According to PBE, HfWO4 (100) (Pmn21) (t_film = 4.5 Å) has a mean distance to the nearest neighbour of 1.962 Å, a distance between the film's outermost nuclei of 3.056 Å and a shortest distance between two atoms of 1.879 Å.

According to PBEsol, a neutral Te vacancy defect (Vac_Te) (5-fold site) in ScTaGe2Te2 (P4mm) (cell size N_atoms = 24) has a density of states within about 0.4 eV of the Fermi level of 0.355 states/eV per atom.

At the PET-MAD-S 1.6 (machine-learned potential) level, Ge2Sb2Se2Te3 (Cm) shows a volume of 30.6 Å³ per atom.

According to PBEsol, Cd2HgSSe2 (100) (Imm2) (t_film = 6.4 Å) has a mean distance to the nearest neighbour of 2.546 Å and a distance between the film's outermost nuclei of 4.764 Å.

At the HSE06 level, substitutional Bi on the Sn site (Bi_Sn) in rhombohedral K2Sn2O3 (R-3m) (1/8 substitution) shows a calculated gap between filled and empty levels of 0.000 eV and a largest spin moment on one atom of 0.275 μB.

According to PBEsol, ordered In0.5Al0.5N (Pmn21) has a volume of 12.7 Å³ per atom.

At the r2SCAN level, the (11-20) surface of PbSb2O6-type SrSb2O6 (P-31m) (8.0 Å film) shows an electron affinity of 5.10 eV.

According to PBEsol, LuScS2 (P4/mmm) has a density of states within about 0.4 eV of the Fermi level of 0.484 states/eV per atom.

At the PBE level, substitutional Fe on the Ru site (Fe_Ru) (next to 4 Ni, 6 Ru and 4 Ti) in Ti4Ru5Ni (P4/mmm) (x_Fe = 5%) shows a density of states within about 0.4 eV of the Fermi level of 0.712 states/eV per atom, a spin polarisation near the Fermi level of -18.61 %, a net spin moment of the cell of 7.392 μB and a largest spin moment on one atom of 2.416 μB.

At the PBE level, substitutional Sc on the Zr site (Sc_Zr) in ordered Hf0.6Zr0.4N (C2/m) (1/6 substitution) shows a lattice constant a of 5.574 Å, a lattice constant b of 3.219 Å, a lattice constant c of 13.29 Å, a mean distance from the doped site to its 6 nearest neighbours of 2.274 Å and a change in volume per atom of -0.388 %.

According to PBEsol, In2GaAs3 (100) (I-4m2) (t_film = 6.3 Å) has an ionization potential of 4.89 eV.

At the PBE level, δ-WN (11-20) (P-6m2) (t_film = 8.5 Å) (remark: doubtful: it includes the strain energy of another functional's geometry) shows a surface energy of 1.60 J/m².

At the optB88-vdW level, a neutral Al vacancy defect (Vac_Al) in LiPtAl2 (Fm-3m) (supercell size: 32 atoms, reference: pure elements) (remark: doubtful: it includes the strain energy of another functional's geometry) shows a defect formation energy of 1.26 eV.

At the PBE+D3 level, wurtzite SiC (10-10) (H-passivated thin film, t = 8.0 Å) shows an electron affinity of 1.87 eV.

According to PBE+D3(BJ), a two-dimensional structure of BiSbSeTe2 (P2/m) (2L) has an electron affinity of 4.47 eV.

According to HSE06@PBE, ordered MoS0.5SeTe0.5 (P3m1) has a calculated widest gap near the Fermi level of 0.960 eV and a calculated gap between filled and empty levels of 0.960 eV.